Calculated properties

## Ti₃MnRh₂Al₃ in P6̄2m, no. 189
r²SCAN results
mean atomic volume: 14.6 A^3/atom

## ZrCu₂Zn₉ in P6/mmm, no. 191
r²SCAN results
mean atomic volume: 14.3 A^3/atom

## RbMn₃(CO₃)₄ in R32, no. 155
r2SCAN+U results
mean atomic volume: 11.5 A^3/atom

## Ba₂Pd₆ZnIn in R3̄, no. 148
r²SCAN results
mean atomic volume: 22.2 A^3/atom